Calculated properties

compound & case & functional & nearest-neighbor As–In distance (4 In atoms) [angstrom] & stretching force constant between arsenic and each of its 4 nearest indium atoms [eV/Å²] \\
\hline
zinc-blende indium phosphide & As_{P} defect, charge state q = 0 & HSE06 & 2.62 & 5.9 \\